Calculated properties

MoNb₈V₂ (C2/m) was studied in HSE03, where its computed VBM–CBM gap equals 0.00 eV.
The (11-20) surface of Sc4IrCoNi2 (R-3m) (11.1 Å film) was studied in r2SCAN, where its computed VBM–CBM gap equals 0.00 eV.
The (001) surface of NaFeGe2O6 (C2/c) (10.5 Å film) was studied in MS1 (remark: not the ground state), where its computed VBM–CBM gap equals 0.27 eV.
Within HSE06, MoSi₂Ta₂(100) surface (P4/mbm) (9.8 Å slab) is found to have a computed VBM–CBM gap of 0.00 eV.
Within HSE06, Pb5Se2Te3 (I4/mmm) is found to have a computed VBM–CBM gap of 0.88 eV.
Within HSE06, Cu₂SeSnTe₃Zn (Cm) (remark: doubtful) is found to have a computed VBM–CBM gap of 0.48 eV.
Within HSE06+D3, AgCl₃Co (Cmc2₁) (remark: not the ground state) is found to have a computed VBM–CBM gap of 3.37 eV.
Within HSE06, Fr₄Mg₂S₃Se (Cm) is found to have a computed VBM–CBM gap of 3.03 eV.